Computed values

r2SCAN on HSE06 geometries gives substitutional cobalt on the germanium site in rutile germanium(IV) oxide (P42/mnm) (charge 0, spin 1/2, about D2h symmetry, nucleus: Ge with 6 O at 1.87 to 1.92 Å, 3.42 Å from the atom with the most spin, mean of 4 alike) (remark: the isotropic part lacks core polarization) an isotropic hyperfine coupling A_iso of the ⁷³Ge nucleus of -0.16 MHz and a b(⁷³Ge) (hyperfine tensor with A∥ = a + 2b) of -0.05 MHz.
r2SCAN on HSE06 geometries predicts that Mn on Ga's site next to interstitial H in wurtzite GaN (P63mc) (charge +1, spin 2, about Cs symmetry, nucleus: Mn with 4 N at 1.89 to 2.43 Å, 1 H at 1.94 Å and 2 Ga at 2.72 Å, part of the defect and with the most spin) (remark: transition-metal guests' couplings missed their lab check; the orbital term is left out, and may be large) has an isotropic part of the manganese-55 hyperfine interaction of 64.0 MHz and a ⁵⁵Mn anisotropic hyperfine coupling b (A∥ = a + 2b) of 19.6 MHz.